{"compound": "molybdenum monocarbide", "space_group": "P-6m2", "system": "point defect Os(Mo)", "method": "PBEsol on r2SCAN geometries", "remark": "not checked against measurements", "Os impurity formation energy, referenced to bulk Os and bulk Mo [eV]": 0.79}
{"compound": "H-transfer step from adsorbed CH3N(CH)CH2CN(CH)CH3 to the Co(0001) surface, CH3N(CH)CH2CN(CH)CH3* → CH3N(C)CH2CN(CH)CH3* + H*", "method": "RPBE//rev-vdW-DF2", "remark": "the program warned about an electronic state", "barrier height from the adsorbed reactant to the transition state [eV]": 0.15}
{"compound": "a-InGaZnO (In:Ga:Zn = 1:3:6)", "system": "Ga atom (bonded to 5 O at 1.85 to 2.02 Å), defect-free quenched configuration #5", "method": "HSE06 on r2SCAN geometries", "remark": "such values missed their lab check; a learned potential made the glass", "nuclear quadrupole coupling constant C_Q of ⁷¹Ga [MHz]": -17.4}
{"compound": "gaseous Ru(NMe2)3", "system": "name: tris(dimethylamido)ruthenium", "method": "binary-encounter-Bethe (BEB) theory on G0W0 levels//ωB97X-D3(BJ)", "remark": "not checked against measurements", "Maxwell-averaged electron ionisation rate coefficient ⟨σv⟩ at Te = 2 eV [m³/s]": 2.3e-15, "Maxwell-averaged electron ionisation rate coefficient ⟨σv⟩ at Te = 3 eV [m³/s]": 1.3e-14, "Maxwell-averaged electron ionisation rate coefficient ⟨σv⟩ at Te = 5 eV [m³/s]": 6.2e-14, "Maxwell-averaged electron ionisation rate coefficient ⟨σv⟩ at Te = 10 eV [m³/s]": 2.7e-13}
{"compound": "a-InGaZnO (In:Ga:Zn = 1:4:1)", "system": "In atom (with a share of the trapped electrons; neighbours O at 2.15, 2.16, 2.19, 2.39 and 2.43 Å; nearest metal In at 2.84 Å; 3.07 Å from the defect) at interstitial H (charge -1; as a hydroxyl; nearest metals Zn at 2.7 Å, In at 2.7 Å, In at 3.1 Å, Zn at 3.2 Å and Ga at 3.3 Å)", "method": "LAK on r2SCAN geometries", "remark": "such values missed their lab check, which had only other elements; a learned potential made the glass; metals trap two of the electrons, and in HSE06 such forms are almost never as stable as charge +1", "¹¹⁵In nuclear quadrupole coupling constant (C_Q) [MHz]": 200, "asymmetry parameter of the nuclear quadrupole interaction": 0.72}
{"compound": "diamond(111) fully capped with H (one H per top C, 1.0 ML)", "system": "etch step (*C)3CH + CF3(g) → (*C)3C• + CHF3(g) (CF3• taking H), supercell cross-section 0.88 nm²", "method": "transition-state theory on r2SCAN+rVV10", "remark": "this method missed its lab check on barriers; semilocal DFT tends to lower or remove radicals' barriers", "decadic logarithm of the barrier-crossing frequency per vacant site in s⁻¹ from the gas at 1 Torr and 25 °C": 3.9, "decadic logarithm of the barrier-crossing frequency per vacant site in s⁻¹ from the gas at 1 Torr and 250 °C": 3.2, "decadic logarithm of the barrier-crossing frequency per vacant site in s⁻¹ from the gas at 1 Torr and 600 °C": 3.1, "log10 of the rate constant in s⁻¹ for reaction from the adsorbed state at 25 °C": 11.0, "log10 of the rate constant in s⁻¹ for reaction from the adsorbed state at 250 °C": 11.4}
{"compound": "carborundum", "space_group": "P6_3mc", "system": "interstitial silicon at an a-type threading edge dislocation (TED), 4H, Burgers vector b = 1/3⟨11-20⟩, dislocation line ∥ [0001], (1-100) glide plane, most stable core found, one defect every 10.1 Å along the dislocation", "method": "HSE06 on r2SCAN geometries", "remark": "not checked against measurements", "stable q (core site, EF − EV = Eg/2) [e]": 0.00, "ground-state charge of the defect in bulk material away from the dislocation, EF at the middle of the band gap [e]": 2, "charge transition level ε(+1/0) at the dislocation core, relative to the bulk VBM [eV]": 1.36, "charge transition level ε(+3/+2) in the bulk, relative to the VBM [eV]": 0.87, "charge transition level ε(+2/0) in the bulk, relative to the VBM [eV]": 2.17}
{"compound": "adsorbate-free Rh(111)", "system": "C atom (in CO; bonded to O, and to Rh of the surface) of reacted Cr(CO)6 (split into C4CrO4 (on Rh) and 2 × CO (on Rh)), adsorbate coverage of 1.01 per nm²", "method": "PBEsol ΔSCF on r2SCAN+rVV10 geometries", "remark": "not checked against measurements; other products may be lower", "C 1s BE shift (adsorbate-free surface WF added, ref. C bound to O and Cr in Cr(CO)6 gas) [eV]": -2.27}
{"compound": "hydroxylated m-HfO2(001), 7.6 bridging OH groups per nm²", "system": "ordered monolayer of the aminosilane C8H21NSi (O-H* + R-SiMe2(NMe2) → O-SiMe2R* + HNMe2, R = butyl), 2-molecule cell, 2.53 molecules/nm²", "method": "BEEF-vdW on rev-vdW-DF2 geometries", "remark": "this kind of calculation missed its lab check; such changes were mostly too negative", "Φ_coated − Φ_uncoated (step in E_vac at zero band bending) [eV]": -0.27}
{"compound": "rutile germanium oxide", "system": "point defect Fe(Ge), spin-polarized, total moment 3 μB at charge state +1 and 2 μB at charge state 0", "method": "HSE06", "remark": "such barriers missed their lab check, and real ones can be far lower", "classical activation energy for hole capture at charge 0, from the CC diagram [eV]": 0.08, "ΔEb for h⁺ capture (Marcus), initial charge state 0 [eV]": 0.08}
{"compound": "Si(110) slab with H atoms on the remaining surface sites", "system": "band of the antisymmetric B-Cl stretch of Cl bonded to B (one mode per cell) at the reacting site after the step BCl3(g) → BCl2* + Cl* (at two bonded surface atoms (bare Si and bare Si)), supercell cross-section 1.3 nm²", "method": "rev-vdW-DF2", "remark": "the product may have lower forms", "d_avg of the bonds involved in the stretching mode [Å]": 1.754}
{"compound": "Si at the coherent Cu(111)/bilayer h-BN interface", "system": "one solute per 0.66 nm² of interface, lattice-matched at 1:1 surface cells with a 0° twist, mismatch strain of 0.7% and 0.7% taken up by BN", "method": "RPBE+D4", "remark": "the same calculation in r2SCAN missed its lab check; an idealized interface, with no sites tried inside the BN; includes a transfer of charge that parted faces wouldn't have", "ΔW_sep per solute atom (Rice-Wang), solute on the BN fracture surface, negative for embrittlement [eV]": 4.79}
{"compound": "vacuum-separated ZrO2 (110) slab containing 6 cation planes and constructed from the tetragonal structure (space group P42/nmc)", "system": "indices referred to a 3.6 × 3.6 × 5.2 Å cell, 1 × (2 N substituting for 3 O) per 26 Å² surface cell on each side", "method": "r2SCAN+rVV10", "remark": "not checked against measurements; it may have no barrier to the lower form; only metastable", "excess energy over the most stable geometry identified for the same slab [meV per cation]": 74, "absolute difference in E_vac between the top and bottom surfaces [eV]": 0.01}
{"compound": "a-InGaZnO (In:Ga:Zn = 1:2:1)", "system": "O atom (bonded to 1 In and 2 Ga at 1.84 to 2.18 Å), defect-free quenched configuration #5", "method": "r2SCAN", "remark": "such values missed their lab check; a learned potential made the glass", "¹⁷O quadrupolar coupling constant C_Q [MHz]": 5.72, "asymmetry parameter of the nuclear quadrupole interaction": 0.73}
{"compound": "a-InGaO (In:Ga = 1:1)", "system": "Ga atom (neighbours O at 1.85, 1.86, 2.04 and 2.12 Å; H at 1.67 Å; nearest metal Ga at 3.10 Å; 1.67 Å from the defect) at an O vacancy holding two H (charge +2; as one H on metal and a hydroxyl; the missing O was bonded to 2 In and 2 Ga; nearest metals Ga at 2.0 Å, In at 2.3 Å, Ga at 2.3 Å, In at 3.0 Å and In at 3.3 Å)", "method": "r2SCAN", "remark": "such values missed their lab check; a learned potential made the glass; the sign means little, as η is near 1", "nuclear quadrupole coupling constant C_Q of ⁷¹Ga [MHz]": 25.9, "asymmetry parameter of the nuclear quadrupole interaction": 0.94}
{"compound": "In2O3 in the Ia-3 structure with 1.56% substitution of In by Nb (4.8×10²⁰ cm⁻³)", "system": "ordered neutral dopants, site CN = 6 (O neighbors), undoped-host lattice (r2SCAN), site sym. 2, w/o SOC", "method": "LAK on r2SCAN geometries", "remark": "the same calculation in HSE06 missed its lab check", "calculated bandgap shift of the undoped host with the same number of added electrons and a uniform compensating background [eV]": -0.005, "increase in the absorption threshold energy on adding the same number of electrons to the undoped host in jellium [eV]": 1.180, "conductivity effective mass of the undoped host with an equal electron concentration in jellium [mₑ]": 0.392, "unscreened ħω_p (undoped host, same electron count, jellium background) [eV]": 1.83}
{"compound": "an O vacancy near the interface of monoclinic ZrO2(001) on amorphous SiO2", "system": "0.6 Å into the amorphous SiO2 from interface 2, at a site bonded to 1 Si + 1 Zr", "method": "r2SCAN", "remark": "one site in one model; a metastable level in HSE06; not converged with the cell's size; the same calculation in HSE06 missed its lab check", "ε(+2/+1) − E_VBM (monoclinic ZrO2) [eV]": 3.45}
{"compound": "diamond-cubic germanium", "space_group": "Fd-3m", "system": "In(Ge)-In(Ge) complex, spin-polarized, total moment 0 μB at charge state 0 and 1 μB at charge state -1", "method": "r2SCAN", "remark": "the pair isn't bound at some charges; from an extrapolated curve; such barriers missed their lab check, and real ones can be far lower", "classical activation energy for hole capture at charge -1, from the CC diagram [eV]": 0.34}
{"compound": "α-aluminium oxide", "space_group": "R-3c", "system": "point defect Pb(Al), spin-polarized, total moment 0 μB at charge state +1 and 1 μB at charge state 0", "method": "HISS", "remark": "such values missed their lab check", "photon energy of vertical emission on electron capture at charge +1, if radiative [eV]": 2.82, "vertical photoionisation energy for electron release from charge state 0 [eV]": 6.17, "Eem^vert (h⁺ capture, initial q = 0) [eV]": 3.28, "vertical photoionisation energy for hole release from charge state +1 [eV]": 6.62}
{"compound": "alpha-quartz silicon dioxide", "space_group": "P3_221", "system": "Li(i)-Ge(Si) complex, q = 0, S = 1/2, approximately C1 symmetry", "method": "r2SCAN on HSE06 geometries", "remark": "this charge is never the stable one", "total germanium spin population [electrons]": 0.46, "total lithium spin population [electrons]": 0.00, "total oxygen spin population [electrons]": 0.52, "total silicon spin population [electrons]": 0.01}
{"compound": "cleavage of SiH2I2* into SiH2I* + I* on a CoSi2(111) slab terminated by Si and pre-covered by 3.6 CO per nm²", "system": "cell cross-section 1.12 nm^2", "method": "RPBE//rev-vdW-DF2", "Ea,rev (from separately adsorbed products) [eV]": 0.78, "change in transition-state energy from the clean surface, with both energies relative to the gas [eV]": 0.06}
{"compound": "macedonite (lead titanium oxide)", "system": "point defect C(O), Wyckoff position 2c, coordinated by 2 Ti at an average distance of 1.97 Å", "method": "HSE06", "C–O nearest-neighbour bond length for charge +6 [Å]": 1.27, "displacement of C from the lattice site in charge state +6 [Å]": 2.13}
{"compound": "P_Si in the vicinity of the Si3N4/Si(001) interface", "system": "depth in Si = 1.2 Å, relative to interface 1", "method": "HSE06", "remark": "one site in one model; one charge is only metastable; this method missed its lab check", "Fermi energy relative to the Si VBM at which charge states +1 and 0 are equally stable [eV]": 1.51, "Fermi energy relative to the Si VBM at which charge states +1 and -1 are equally stable [eV]": 1.39, "Fermi energy relative to the Si VBM at which charge states 0 and -1 are equally stable [eV]": 1.28}
{"compound": "PbTe", "space_group": "Fm-3m", "system": "cleavage on the (110) plane, cut between atomic planes 2.31 Å apart, with Pb and Te outermost on both sides", "method": "PBEsol on rescaled r2SCAN geometries", "remark": "not checked against measurements; may depend on the slab's thickness", "work of cleavage into two relaxed (1×1) surfaces [J m-2]": 0.882}
{"compound": "Si0.5Ge0.5(100)-(2×1), with one F on each dimer atom", "system": "etch step (*Ge)(*Si)(*SiF)GeF + HF(g) → (*Ge)(*Si)GeF2 + *SiHF (HF breaking the Ge-Si dimer bond), at the Ge that starts bonded to F at 1.75, Si at 2.40, Si at 2.47 and Ge at 2.44 Å, whose 2.47 Å bond breaks, 1.22 nm² cell", "method": "HSE06-D3(BJ)//r2SCAN+rVV10 with a ωB97M-V cluster correction", "remark": "not checked against measurements; one random arrangement of the alloy", "E_ads of the reactant (negative if bound) [eV]": -0.49, "product energy relative to the separated reactants [eV]": -0.82}
{"compound": "NbN", "space_group": "P-6m2", "system": "interstitial Cd", "method": "RPBE on r2SCAN geometries", "remark": "not checked against measurements; a structure wasn't relaxed in its final electronic state; a lower, disordered structure isn't counted; it pushes an atom of Nb off its site", "solution energy of Cd relative to bulk Cd [eV]": 13.32}
{"compound": "titanium interstitial in amorphous Al2O3", "system": "charge +1, Fermi level at the gap centre, ⟨lowest-energy site⟩ averaged over the simulation cells", "method": "r2SCAN+rVV10 on r2SCAN geometries", "remark": "not checked against measurements; a learned potential made the glass; charge or spin leaves the guest in some cells", "solution energy relative to bulk Ti [eV]": 0.10, "E_sol vs. isolated Ti atom [eV]": -4.78}
{"compound": "CuBr(110)", "system": "top Cu atom (originally bonded to 3 Br) carrying 1 NH3, 1.78 nm² cell", "method": "r2SCAN+rVV10", "remark": "the whole slab distorted, so it may not be the real surface", "Bader net atomic charge (NAC) of Cu [e]": 0.57, "total ligand charge by Bader partitioning [e]": 0.11, "displacement of the Cu atom away from the surface [Å]": 0.75, "length of the shortest bond between Cu and a surface atom [Å]": 2.45, "Nb(Cu–surface), remaining": 3}
{"compound": "CH3C(C)CH3* → CH3C(C)CH2* + H* on D0₂₃-ZrAl3(110), Al-terminated", "method": "rev-vdW-DF2", "remark": "this method missed its lab check", "barrier height from the adsorbed reactant to the transition state [eV]": 1.28}
{"compound": "reactant complex of the gas-phase protolysis Ir(hfac)(CO)2 + HCOOH → Ir(HCOO)(CO)2 + Hhfac", "system": "singlet; Hhfac: hexafluoroacetylacetone (enol), hfac: hexafluoroacetylacetonate", "method": "ωB97X-D3(BJ)", "d(H–O) for the bond formed by the reaction [Å]": 1.56, "Mayer bond order for the hydrogen–oxygen bond established in the course of the reaction": 0.17}
{"compound": "ScAl", "space_group": "Pm-3m", "system": "Sb diffusion via vacancies, substitutional on the Al site, paired with an Al vacancy, chemical potentials limited by the elemental phases or spontaneous vacancy formation, competing compounds neglected", "method": "RPBE on r2SCAN geometries", "remark": "the same calculation in r2SCAN missed its lab check; the whole cell distorts, so it may depend on the cell's size; an upper bound; diffusion in real samples may be far faster", "diffusion activation energy at the equilibrium vacancy concentration under Sc-rich conditions [eV]": 2.42, "diffusion activation energy at the equilibrium vacancy concentration under Al-rich conditions [eV]": 3.28}
{"compound": "single Mg atom adsorbed on clean GaN(10-10)", "method": "transition-state theory on r2SCAN+rVV10", "remark": "this method missed its lab check on barriers; a lower site may have been missed; the adatom is metastable, as it's lower once it enters or rearranges the surface; the prefactor is assumed, and may be tenfold off", "site-to-site jump frequency per path along the second-easiest direction at 25 °C [s⁻¹]": 1.3e-08, "site-to-site jump frequency per path along the second-easiest direction at 100 °C [s⁻¹]": 0.00024, "site-to-site jump frequency per path along the second-easiest direction at 250 °C [s⁻¹]": 18, "site-to-site jump frequency per path along the second-easiest direction at 400 °C [s⁻¹]": 9800}